Computed values

At the ωB97M-V//r²SCAN+rVV10 level, SiH(NMe2)3 adsorbed on α-cristobalite SiO2(101) with 4.9 Si-CH3 per nm² (coverage 0.61 per nm², intact) (remark: not checked against measurements) shows an adsorption energy (negative if bound) of -0.69 eV.